[r2SCAN+SOC] Na2 P2 Th1 (P3̄m1), +4.5% uniaxial strain along [0001]: volume = 25.3 Å³/atom
[r²SCAN] Au1 Ca1 Si1 (P4/nmm): resistivity times mean free path, ρλ (along c) = 32.33 10⁻¹⁶ Ω m²
[HSE06] ilmenite-type magnesium metagermanate (R3̄), +1.5% biaxial strain in the (10-10) plane: lattice constant c = 13.96 Å, density = 4.874 g/cm³, mean distance to the nearest neighbour = 1.899 Å, shortest distance from Mg to its first shell of neighbours = 2.025 Å, longest distance from Mg to its first shell of neighbours = 2.230 Å, strain normal to the (10-10) plane = -0.880 % [experiment: unstrained MgGeO3 (ilmenite, R-3): a = 4.936, c = 13.76 Å, density 4.97 g/cm³]
[PBEsol] Cd2 O6 Sb1 Y1 (R3): bulk modulus = 155 GPa